Computed values

Experimentally, AlSb (phase not stated) has a smallest direct gap of 2.3 eV (0 K, at zone centre). When wurtzite AlSb (P63mc, hexagonal) is calculated with HSE06, the calculated smallest valence-to-conduction band gap at the same k-point is 1.622 eV. We ran r²SCAN on Ga3Al2BP6 (P3m1, trigonal) (cell parameters taken from Ga3Al2BAs6) and found that its calculated smallest valence-to-conduction band gap at the same k-point is 0.814 eV.